First-principles data

1. hexagonal Na₃Sb (P6₃/mmc), (10-10)-oriented surface, 9.2 Å film: MACE-MPA-0+D3(BJ) (machine-learned potential) surface energy 0.81 J/m2
2. Föppl-structure LiO, (11-20)-oriented surface, 6.3 Å film: MACE-MPA-0 (machine-learned potential) surface energy 0.82 J/m2
3. hcp Sr (P6₃/mmc), (10-10)-oriented surface, 14.5 Å film: optB86b-vdW (remark: doubtful: it includes the strain energy of another functional's geometry) surface energy 0.42 J/m2
4. rutile TiO2 (P42/mnm), (100) surface, 11.5 Å film: rSCAN (remark: doubtful: it includes the strain energy of another functional's geometry) surface energy 1.00 J/m2 [experiment: TiO2 (rutile, P42/mnm): mean surface energy = 2.2 J/m² (calorimetry)]
5. Al5InP6 (Cm), (010) surface, 17.6 Å film: DFT (r2SCAN) (remark: doubtful: it includes the strain energy of another functional's geometry) surface energy 1.04 J/m2
6. Bi₂Ni₂TiMg (R3m), (11-20)-oriented surface, 6.4 Å film: MACE-MPA-0 (machine-learned potential) surface energy 0.82 J/m2
7. NiTiSi (P4/nmm), (100)-oriented surface, 7.2 Å film: DFT (LDA) (remark: doubtful: it includes the strain energy of another functional's geometry) surface energy 2.95 J/m2
8. Al₂NP (R-3m), (11-20)-oriented surface, 4.7 Å film: DFT-PBEsol surface energy 1.21 J/m2
9. Pt₂Ti₂GeSi (R3m), (11-20)-oriented surface, 8.3 Å film: DFT-PBEsol surface energy 2.21 J/m2
10. InNaTe₂ (I4/mcm), (101)-oriented surface, 8.1 Å film: DFT-PBEsol surface energy 0.42 J/m2
11. NiCoSi₄ (P4/mmm), (101)-oriented surface, 12.4 Å film: DFT-PBE surface energy 1.31 J/m2
12. PbSnGe₂ (Pmn2₁), (100)-oriented surface, 4.4 Å film: rev-vdW-DF2 (remark: doubtful: it includes the strain energy of another functional's geometry) surface energy 0.59 J/m2
13. ferroelectric NaNO₂, (110)-oriented surface, 5.9 Å film: DFT (r2SCAN) surface energy 0.17 J/m2
14. ZnCo₃Si₅ (P3m1), (11-20)-oriented surface, 5.7 Å film: SevenNet-0 (machine-learned potential) surface energy 1.10 J/m2
15. cubic ZrC, (001)-oriented surface, 14.1 Å film: DFT-PBEsol (remark: doubtful: it includes the strain energy of another functional's geometry) surface energy 1.82 J/m2 [experiment: ZrC (Fm-3m): mean surface energy = 0.9 J/m²]
16. ordered Cd₀.₅Hg₀.₅S (P3m1), (11-20)-oriented surface, 4.2 Å film: PET-OMat-S+D3(BJ) (machine-learned potential) surface energy 0.38 J/m2
17. NbAs (I4₁md), (110)-oriented surface, 3.6 Å film: MACE-MPA-0 (machine-learned potential) surface energy 1.48 J/m2
18. In3PAsSb (Imm2), (100) surface, 8.7 Å film: LAK (remark: doubtful: it includes the strain energy of another functional's geometry) surface energy 0.52 J/m2
19. Zn₃Cd₂MgO₆ (P31m), (10-10)-oriented surface, 15.3 Å film: MACE-MPA-0 (machine-learned potential) surface energy 0.69 J/m2
20. AlTlPAs (Pm), (010)-oriented surface, 18.7 Å film: DFT (LDA) (remark: doubtful: it includes the strain energy of another functional's geometry) surface energy 0.59 J/m2
21. bcc Fe, (111)-oriented surface, 4.9 Å film: DFT-PBE surface energy 2.75 J/m2 [experiment: Fe (bcc, Im-3m): mean surface energy = 2.1 J/m²]
22. InLa₆Mg (Cm), (010)-oriented surface, 9.4 Å film: DFT-PBE surface energy 0.78 J/m2
23. Al₂Ni (Immm), (001)-oriented surface, 8.0 Å film: DFT (r2SCAN) (remark: doubtful: it includes the strain energy of another functional's geometry) surface energy 1.80 J/m2
24. Pt2Si3 (P63/mmc), (0001) surface, 18.2 Å film: DFT-PBE surface energy 1.11 J/m2
25. C40 TaSi₂, (0001)-oriented surface, 8.7 Å film: DFT (r2SCAN) (remark: doubtful: it includes the strain energy of another functional's geometry) surface energy 2.49 J/m2
26. ThOSe (P4/nmm), (100)-oriented surface, 6.0 Å film: SevenNet-l3i5 (machine-learned potential) surface energy 1.00 J/m2
27. SnPbSSe (P3m1), (11-20) surface, 6.1 Å film: PET-OMat-S (machine-learned potential) surface energy 0.32 J/m2
28. SbVTe₄ (Pmn2₁), (100)-oriented surface, 3.6 Å film: PET-OMAD-S (machine-learned potential) surface energy 0.26 J/m2
29. VTi₂C₃ (Immm), (001)-oriented surface, 13.5 Å film: DFT (r2SCAN) (remark: doubtful: it includes the strain energy of another functional's geometry) surface energy 3.66 J/m2
30. Sn₄Cu₃Co (P-3m1), (10-10)-oriented surface, 10.4 Å film: DFT-PBE (remark: doubtful: it includes the strain energy of another functional's geometry) surface energy 0.90 J/m2
31. β-Si₃N₄ (P6₃/m), (0001)-oriented surface, 7.3 Å film: PBE+D3(BJ) (remark: doubtful: it includes the strain energy of another functional's geometry) surface energy 3.17 J/m2 [experiment: Si3N4 (phase not stated): mean surface energy = 1.8 J/m² (clean powder surface)]
32. ordered In₀.₅Ga₀.₅Sb (P3m1), (11-20)-oriented surface, 8.9 Å film: PET-OMat-S (machine-learned potential) surface energy 0.32 J/m2